Simulation summary

PW91 predicts that ordered ZnS0.75Se0.25 (Cm) (remark: doubtful: it includes the strain energy of another functional's geometry) has an enthalpy of formation of -0.80 eV atom⁻¹.

RPBE+D3 predicts that the (11-20) face of wurtzite CdTe (P63mc) (7.0 Å thick film) (remark: doubtful: it includes the strain energy of another functional's geometry) has a surface formation energy of 0.26 J/m^2.